CdZn3Se4 (P-43m, no. 215), nickel in an interstitial position | the study of a defect (r2SCAN, against HSE06's band edges) | ΔE_f of the defect at midgap under optimal growth conditions for its formation 1.63 eV | formation energy of the interstitial with the Fermi level at midgap, referenced to the pure element 1.63 eV
LiRu2O6 (P42/mnm, no. 136) | r2SCAN | shear modulus μ 59 GPa | Young's modulus E 158 GPa
Y8VNi7Bi8 (F-43m, no. 216), (100) facet | r2SCAN | WF 3.36 eV
GaIrO4 (Cmmm, no. 65) | r2SCAN | enthalpy of formation -1.33 eV per atom
MoCr4 (I4/m, no. 87) | r2SCAN | shear modulus μ 113 GPa | Young's modulus E 260 GPa
MgTa2O4 (Pnnm, no. 58), (010) facet, on: cation | r2SCAN | energy of adsorption of H2O at a metal or metalloid ion site -1.26 eV | energy of adsorption of NH3 at a metal or metalloid ion site -1.41 eV | H2O adsorption energy minus NH3 adsorption energy on a metal/metalloid cation 0.15 eV
Sr3Cu8Sn4 (P63mc, no. 186), (11-22) facet | r2SCAN | surface energy σ 0.91 J/m^2
Ta2Te3 (C2/m), (20-1) surface | optB86b-vdW | surface energy σ 0.20 J/m^2
ReSbO6 (P21/m) | TASK | calculated difference between the minimum direct gap and the fundamental gap with the TASK functional 0.01 eV
Ag2SiS3 (Cmc21, no. 36) | a fit to the RPA's screening (on r2SCAN's bands) | inverse screening length 1.28 Å⁻¹
LiNiIrF6 (P42nm, no. 102) | r2SCAN+U | V/N 11.2 Å³/atom
alpha-molybdenum disilicide (I4/mmm, no. 139), (110) facet, slab: large | RPBE | RPBE ΔE_ads(*N) -0.82 eV | RPBE ΔE_ads(*O) -0.58 eV | difference in energy of adsorption (N minus O) at the GGA-RPBE level -0.236 eV
eta-manganese(II) nitride | r2SCAN+U | magnetic moment 0.00 μB/atom
Sc2HfN3 (P-3m1, no. 164), (11-22) facet | the study of adsorption in HSE06 (starting from r2SCAN's structures) | hybrid-DFT (HSE06) adsorption energy for *H -1.47 eV | hybrid-DFT (HSE06) adsorption energy for *S -3.89 eV | E_ads(H) − E_ads(S) (HSE06) 2.42 eV
CaLaSn2 (Pmmn) | r2SCAN | calculated VBM–CBM gap 0.00 eV
L10 CoPt (P4/mmm, no. 123), oxygen in an interstitial position | r2SCAN | binding energy of a single interstitial O atom -0.12 eV | relaxation volume Ω_rel of an interstitial oxygen atom 10.3 Å3 | Δμ_tot of the cell upon incorporation of a single O atom 1.26 μB
Cu2ZnIn2S5 (Cm, no. 8) | r2SCAN | calculated density 4.63 g/cc | energy relative to competing phases 12 meV per atom | atomisation energy per atom 3.57 eV per atom
Y2MgTe4 (Fd-3m) | r2SCAN+rVV10 | enthalpy of formation -1.49 eV per atom
Sc4NiZn (F-43m, no. 216) | r2SCAN | magnetic moment 0.00 μB/atom
Nd4Cu2O7 (C2/m, no. 12) | r2SCAN | formation energy E_f of the most favorable swap defect between two different elements 2.66 eV
Bi4O4Se3 (P4/mmm, no. 123) | HSE06 | calculated VBM–CBM gap 0.75 eV
orthorhombic CaTiO3 (Pnma) | a learned potential, on slabs that it relaxed and DFT didn't | ⟨γ⟩_Wulff (MLIP-relaxed slabs, not DFT-relaxed) 1.30 J/m^2 | Wulff area fraction of the main facet family from slabs relaxed with a machine-learning potential but not with DFT 48 % | flatness of the Wulff polyhedron based on surface slabs relaxed only with a machine-learned force field 1.01 | elongation of the Wulff polyhedron based on surface slabs relaxed by a machine-learned force field instead of DFT 1.006 | equilibrium morphology sphericity (slabs optimised by ML potential, not by DFT) 0.93
Y2PtS (Cmcm, no. 63), neutral platinum vacancy | r2SCAN | change in net magnetic moment per vacancy 0.56 μB
aluminium tantalate (I41md, no. 109) | HSE06 | calculated VBM–CBM gap 4.31 eV